Simulation summary

PBE run on Nb2CN (space group No. 44), (100) facet, film thickness 4.5 Å finished: surface energy = 2.70 J/m2
HSE06@PBE run on Cd4S2TeSe (space group No. 121) finished: theoretical band gap = 1.46 eV
PBE run on AgCuAs2Te2 (space group No. 31), (100) facet, film thickness 4.4 Å finished: surface energy = 0.21 J/m2
r2SCAN run on Ta2NbP3 (space group No. 38), (010) facet, film thickness 9.9 Å (remark: doubtful: it includes the strain energy of another functional's geometry) finished: surface energy = 2.63 J/m2
SevenNet-l3i5 (machine-learned potential) run on Pd2GeSi (space group No. 31) finished: lowest optical phonon at the zone centre (negative if imaginary) = 62.09 cm⁻¹
r²SCAN+rVV10 run on Janus SnSSe (space group No. 156), 2D sheet, 1L nanosheet finished: mean electron effective mass = 0.34 m_e
PBE run on NbW2Si6 (space group C2/m) finished: volume = 14.0 Å³/atom
LDA run on RuCoSi2 (space group No. 4) finished: density of states within about 0.2 eV of the Fermi level = 0.788 states/eV per atom, largest spin moment on one atom = 0.000 μB
PBE run on Mg2ZnHgSeTe3 (space group No. 39) finished: mean electron effective mass = 0.10 m_e
SevenNet-l3i5 (machine-learned potential) run on B2AlAsSb2 (space group No. 156), (11-20) facet, film thickness 5.7 Å finished: surface energy = 0.63 J/m2
PBEsol run on GaAlO3 (space group No. 148), (0001) facet, film thickness 4.4 Å finished: ionization energy = 5.94 eV
PW91 run on NbW2Mo2 (space group No. 69), (010) facet, film thickness 9.0 Å finished: density of states at the Fermi level = 0.790 states/eV per atom